Calculated properties

formula & case & method & remark & result \\
\hline
amorphous multicomponent oxide with In, Ga and Zn cations in a mole ratio of 5:1:6 & In atom (bonded to 5 O; to 6 O without the defect; 2.69 Å from the defect) at an O vacancy holding two H (charge +2; as one H on metal and a hydroxyl; the missing O was bonded to 2 In and 1 Ga; nearest metals Ga at 1.8 Å, In at 2.3 Å, In at 2.4 Å, Zn at 3.4 Å and Zn at 3.7 Å) & DFT (r2SCAN) & such values missed their lab check, which had only other elements; a learned potential made the glass & quadrupole coupling constant C_Q of ¹¹⁵In 125 MHz; EFG asymmetry parameter η 0.17 \\
amorphous In-Ga-O with In:Ga = 1:2 & In atom (bonded to 5 O at 2.05 to 2.31 Å), pristine, quenched model 8 & LAK on r2SCAN geometries & such values missed their lab check, which had only other elements; a learned potential made the glass; the sign means little, as η is near 1 & quadrupole coupling constant C_Q of ¹¹⁵In 116 MHz \\